Q: What does DFT (PBEsol) give for Sb4MnSe8 (R-3m) (+2.4% biaxial strain in the (0001) plane)?
A: The magnetic moment is 0.29 Bohr magnetons per atom.

Q: What does MACE-MPA-0 (machine-learned potential) give for Cu4 Nb1 Ti4 W3 (No. 2)?
A: The transverse wave speed c_T in a polycrystalline solid is 2.707 km s⁻¹ and the θ_D from elastic constants is 365.2 K.

Task: estimate the evGW@r2SCAN result for Li2 O2 Sr1 (No. 141).
Answer: calculated smallest valence-to-conduction band gap at the same k-point 5.765 eV

Task: estimate the r2SCAN meta-GGA result for Al2 Ti1 W5 (No. 115).
Answer: formation energy -0.14 eV/atom

Q: What does vdW-DF-cx give for Co5 Ir2 Ni3 (No. 156) (on the lattice of Ru3Ir2Co5)?
A: The magnetic moment is 1.11 Bohr magnetons per atom.

Q: What does DFT (PBEsol) give for F2 O1 Pu2 S1 (No. 115)?
A: The mean atomic volume is 16.6 Å³ per atom.

Q: What does rVV10 give for TiCl2 (Fmm2) (-0.5% biaxial strain in the (010) plane) (remark: doubtful)?
A: The hole effective mass (harmonic mean over directions) is 0.972 mₑ.

Q: What does HSE06 hybrid DFT give for Al2 As1 Ga4 N3 P2 (No. 146) (+2.4% biaxial strain in the (0001) plane)?
A: The calculated band gap is 0.00 eV.

Q: What does HSE06 hybrid DFT give for Pt8 Ta1 V1 (No. 65) (remark: doubtful: the k-mesh, or the interpolation on it, may be too coarse)?
A: The N(E) within ~0.2 eV of E_F is 0.641 states/eV per atom.

Task: estimate the HSE06 hybrid DFT result for Pb2RuBiO6 (Fm-3m) (on the lattice of Ba2RuBiO6).
Answer: calculated band gap 0.99 eV

Q: What does DFT (PBEsol) give for Al2 Fe9 In1 (No. 164)?
A: The a is 5.174 Å, the c-axis lattice parameter is 6.320 Å, the ρ is 7.608 g/cm3 and the mean NN distance is 2.545 Å.

Task: estimate the DFT-LDA result for Mg4 Sn3 (No. 71) (at 1 GPa).
Answer: N(E) within ~0.2 eV of E_F 0.369 states/eV per atom